the reaction Ru(CH2CHCHCH2)* + O* → Ru(CH2CHCHCH)* + OH* on Ru(10-11) / r2SCAN+rVV10//rev-vdW-DF2 (remark: the same calculation in rev-vdW-DF2 missed its lab check) / energy barrier measured from the isolated adsorbed reactants: 1.44 eV
reaction Rh(MeCp)(chd)* + O* → Rh(MeCp)* + cyclo[CH(O)CHCH2CH2CHCH]* on Rh(211), chd: 1,3-cyclohexadiene / optB88-vdW//rev-vdW-DF2 (remark: the same calculation in rev-vdW-DF2 missed its lab check; the barrier may be too low, as DFT didn't follow the whole path; a lower minimum lies just before the saddle; DFT didn't follow the whole path) / energy barrier measured from the isolated adsorbed reactants: 1.51 eV